Calculated properties

Compound  System  Functional  Remark  E_el(doublet) − E_el(quartet) [eV]
gaseous Co(SiCl3)⁻  quartet, anion of: (trichlorosilyl)cobalt  B2GP-PLYP-D3(BJ)//ωB97X-D3(BJ)  the doublet is spin-contaminated, so the true gap may differ much; a ground state's spin is unsure  0.02
gaseous NbF2Cl⁻  quartet, anion of: chlorodifluoroniobium  PBE0-D3(BJ)//ωB97X-D3(BJ)  a ground state's spin is unsure  0.26
gaseous IrCl3(OH)  name: trichloro(hydroxo)iridium  B2GP-PLYP-D3(BJ)//ωB97X-D3(BJ)  -  0.17
gaseous CoCl(CO)3⁺  quartet, cation of: tricarbonylchlorocobalt  ωB97M-V//ωB97X-D3(BJ)  a ground state's spin is unsure  0.16
gaseous Mo(NtBu)⁻  quartet, anion of: (tert-butylimido)molybdenum  r2SCAN-D4//ωB97X-D3(BJ)  the doublet is spin-contaminated, so the true gap may differ much  0.40
gaseous IrBr⁺  quartet, cation of: iridium monobromide  PBE0-D3(BJ)//ωB97X-D3(BJ)  the doublet is spin-contaminated, so the true gap may differ much  0.50
gaseous Zr(MeCp)  name: (methylcyclopentadienyl)zirconium  r2SCAN-D4//ωB97X-D3(BJ)  the doublet is spin-contaminated, so the true gap may differ much; a ground state's spin is unsure  0.19
gaseous RhF(OH)  name: fluoro(hydroxo)rhodium  ωB97M-V//ωB97X-D3(BJ)  the doublet is spin-contaminated, so the true gap may differ much  0.37
gaseous WOBr  name: bromooxotungsten  ωB97M-V//ωB97X-D3(BJ)  the doublet is spin-contaminated, so the true gap may differ much  0.46
gaseous IrF2Cl⁺  quartet, cation of: chlorodifluoroiridium  B2GP-PLYP-D3(BJ)//ωB97X-D3(BJ)  a ground state's spin is unsure  0.05
gaseous RhS2  name: rhodium disulfide  r2SCAN-D4//ωB97X-D3(BJ)  the doublet is spin-contaminated, so the true gap may differ much; a ground state's spin is unsure; a species has a lower, rearranged form  0.04
gaseous MoCpMe2  name: (cyclopentadienyl)dimethylmolybdenum  PBE0-D3(BJ)//ωB97X-D3(BJ)  a ground state's spin is unsure  0.23